Simulation summary

Calculations on N_S–V_S complex with both defects in the same S plane of free-standing monolayer 2H-MoS2 with hybrid DFT (HSE06) (remark: such sites, shapes and spins missed their lab check) yield a distance from N to the nearest Mo atom, charge state q = -1 of 1.93 Å and a QB(N) at q = -1 of -1.18 e. Calculations on N on Te's site in 2H-MoTe2 (P63/mmc) with hybrid DFT (HSE06) yield a shortest N–Mo separation, defect charge 0 of 1.97 Å, a displacement of N from the lattice site in charge state 0 of 0.95 Å, a shortest N–Mo separation, defect charge -1 of 1.97 Å and a displacement of N from the lattice site in charge state -1 of 0.92 Å.